Simulation summary

| Compound | Symmetry | Case | Method | Remark | Result |
|---|---|---|---|---|---|
| hexagonal Co2Nb | P6_3/mmc | -1.5% biaxial strain in the (10-10) plane | PBEsol | - | magnetic moment per atom 0.25 μB/atom |
| tetragonal Al2Ba3O6 | I4/mmm | - | PBEsol | - | calculated band gap 1.60 eV |
| tetragonal Al2ScYN4 | I-4m2 | - | v2-sregTM | - | hole eff. mass (directional harmonic avg.) 0.442 m_0 |
| trigonal LuGeTeO6 | P312 | on the lattice of LaGeTeO6 | SOGGA11 | doubtful: the average over energy may be far from the value at the Fermi level itself, and can even change the other way | DOS within ~0.2 eV of EF 0.532 states/eV per atom |
| W2Ir3Co3 | P-6m2 | - | PET-OMat-S (machine-learned potential) | without LO-TO splitting | maximum zone-center phonon frequency (no LO-TO splitting) 246 cm⁻¹ |
| BeCdPb2As4 | I-4 | - | PET-OMAD-S (machine-learned potential) | - | G_VRH 20.56 GPa; Hill-averaged Young's modulus 54.43 GPa; elastic modulus C11 67.90 GPa; elastic modulus C12 41.45 GPa; elastic modulus C13 43.11 GPa; elastic modulus C33 71.70 GPa |
| NiCo2Ir2ZnGa2 | P4mm | - | PBEsol | - | atomic volume 12.3 A^3/atom |
| Y2Sn3Si2 | C2/m | - | r2SCAN | - | DOS within ~0.2 eV of EF 0.432 states/eV per atom; G_VRH 22.00 GPa; Hill-averaged Young's modulus 59.06 GPa; Poisson's ratio (Voigt–Reuss–Hill average) 0.342; longitudinal wave velocity of the polycrystalline aggregate 3.921 km/s; transverse acoustic velocity vT in polycrystalline form 1.921 km/s |